Simulation summary

(11-20) RuSi3B4C3 surface [#156] | DFT-r2SCAN | surface energy: 2.36 J/m^2
(120) SnHfS3 surface [#14] | r²SCAN+rVV10 | surface energy: 0.42 J/m^2
(10-10) K8CsBr surface [#156] | r²SCAN+rVV10 | surface energy: 0.14 J/m^2
Al3CrZr24N32 [Pm-3m], (100) surface | DFT-r2SCAN | surface energy: 1.43 J/m^2